DFT results

Rb<sub>4</sub>TlF<sub>5</sub> (I4), V<sub>F</sub><sup>×</sup> (6-fold site), cell size N<sub>atoms</sub> = 40 / DFT-HSE06 / average outward movement of the atoms coordinating the defect site 0.069 angstrom / maximum atomic displacement in the host lattice 0.358 angstrom
CoPt3 (Pmmm), (110) surface, 6.6 Å film / DFT-HSE06 / DOS within ~0.2 eV of E<sub>F</sub> 0.435 states/eV per atom / largest on-site spin moment 2.570 μB